Simulation summary

Formula  Case  Method  Remark  Result
a free-standing (001) film of 12 cation layers cut from tetragonal (P42/nmc) HfO2  indexed on a 3.6 × 3.6 × 5.2 Å cell, bare  r2SCAN+rVV10  not checked against measurements  mean bond length in cation plane 1 from each surface, averaged over both sides 2.037 angstrom; mean bond length in cation plane 2 from each surface, averaged over both sides 2.101 angstrom; mean bond length in cation plane 3 from each surface, averaged over both sides 2.129 angstrom; mean bond length in cation plane 4 from each surface, averaged over both sides 2.137 angstrom; mean bond length in cation plane 5 from each surface, averaged over both sides 2.140 angstrom; mean bond length in cation plane 6 from each surface, averaged over both sides 2.141 angstrom
vacuum-separated Hf0.5Zr0.5O2 (110) slab containing 8 cation layers and constructed from the monoclinic structure (space group P21/c)  clean slab, biaxial strain ε = -3%, Hf planes alternating with Zr planes  r2SCAN+rVV10  not checked against measurements  mean cation–anion bond length in cation layer 1 (numbered from the higher-vacuum-level side) 2.050 angstrom; mean cation–anion bond length in cation layer 2 (numbered from the higher-vacuum-level side) 2.110 angstrom; mean cation–anion bond length in cation layer 3 (numbered from the higher-vacuum-level side) 2.111 angstrom; mean cation–anion bond length in cation layer 4 (numbered from the higher-vacuum-level side) 2.114 angstrom; mean cation–anion bond length in cation layer 5 (numbered from the higher-vacuum-level side) 2.115 angstrom; mean cation–anion bond length in cation layer 6 (numbered from the higher-vacuum-level side) 2.110 angstrom
freestanding (100)-oriented ZrO2 thin film 6 cation layers thick, cut from the ferroelectric orthorhombic Pca2_1 phase  polar along c, each face carrying 1 × 2 Cl in place of 1 O per 26 Å²  r2SCAN+rVV10  not checked against measurements  mean bond length in cation plane 1 from each surface, averaged over both sides 2.160 angstrom; mean bond length in cation plane 2 from each surface, averaged over both sides 2.156 angstrom; mean bond length in cation plane 3 from each surface, averaged over both sides 2.149 angstrom